ScNi4Ga (Cmmm) by DFT (PBEsol) (remark: without LO-TO splitting) => top zone-centre optical mode 370 1/cm
LaPdMnGe₂ (I-4m2), +2% (110) biaxial strain, out-of-plane dimension fixed by AM05+SOC => magnetic moment per atom 0.79 μB/atom
L12 VIr₃ by DFT (r2SCAN) => ΔHf -0.53 eV atom⁻¹
Nb₅Mn (Cmmm) by PET-OMat-S (machine-learned potential) => ΔHf 0.01 eV atom⁻¹
WHf₂S₂Se₄ (C2) by r2SCAN+rVV10 => cell volume per atom 22.4 Å^3/atom
Y2PdAg (P4/mmm) by hybrid DFT (HSE06) => density of states within about 0.2 eV of the Fermi energy 0.567 states/eV per atom
GeH₃Cl (Cmc2₁), P = 3 GPa by HSE06+D3 => calculated minimum direct energy gap 6.072 eV
MgLa₂Ga₃ (P4/mmm) by DFT (PBEsol) => ΔHf -0.45 eV atom⁻¹